According to ωB97M-V/SMD//B3LYP-D4 with no outer waters, [Pb(CH2N5)2(H2O)3]⁰(aq) (roughly square pyramidal, singlet, ligand bound by 2 ring N; ligand, in any protonation state: 5-aminotetrazolate) has an intrinsic atomic orbital charge on Pb of 1.23 e, a mean intrinsic atomic orbital charge per 5-aminotetrazolate ligand of -0.65 e, a mean intrinsic atomic orbital charge per water ligand of 0.03 e and an intrinsic atomic orbital charge on the most positive H of 0.418 e.